At the HSEsol+SOC level, monoclinic Sr2MgAlIn2 [Cm, No. 8] (uniaxially strained by +1.5% along [010]) shows a D(E) averaged from about 0.2 eV below to about 0.2 eV above E_F of 0.344 states/eV per atom, an E_strain of 1.485 meV per atom and a uniaxial stress (tension positive) of 0.947 GPa.
At the r²SCAN level, monoclinic Ca2O2Cl3 [C2/m, No. 12] shows a D(E) averaged from about 0.2 eV below to about 0.2 eV above E_F of 0.632 states/eV per atom.
According to vdW-DF2, tetragonal VPt [P4/mmm, No. 123] has a D(E) averaged from about 0.2 eV below to about 0.2 eV above E_F of 0.932 states/eV per atom and a ⟨v_F⟩ of 3.702 10⁵ m/s.
According to r²SCAN, D022 titanium trialuminide has a D(E) averaged from about 0.2 eV below to about 0.2 eV above E_F of 0.406 states/eV per atom, a ⟨v_F⟩ of 5.016 10⁵ m/s, a Voigt–Reuss–Hill shear modulus of 97.04 GPa, a modulus of elasticity (Hill average) of 227.5 GPa, an elastic stiffness coefficient c11 of 210.3 GPa and an elastic stiffness coefficient c12 of 92.40 GPa. In the lab, it shows a shear modulus of 93 GPa (tI8, polycrystal, average of single-crystal constants), a Young's modulus of 216 GPa (DO_22, 298 K), a C11 of 217.7 GPa (tetragonal, single crystal) and a C12 of 57.7 GPa (tetragonal, single crystal).